DFT results

reaction MoH2Cp2* + O* → MoH2(Cp)* + cyclo[CH(O)CHCHCHCH]* on Mo(110) precovered with 6.8 O per nm², 1.75 nm² cell by rev-vdW-DF2 (remark: the saddle has no imaginary mode on a rigid slab; the barrier may be too low, as DFT didn't follow the whole path; DFT didn't follow the whole path) → TS Mo···C distance (bond cleavage) 2.55 Å, C···O distance in the TS geometry (bond making) 1.45 Å, net Bader charge of the adsorbate at the transition state -1.72 e, zero-point energy correction to the forward activation energy -0.03 eV